First-principles data

1. Y3Pd2 in R-3: LDA magnetic moment 0.00 μB/atom
2. pyrochlore Sm2Sn2O7: HSE06, with a core hole and no reference mean O 1s binding energy with a core hole in HSE06 526.54 eV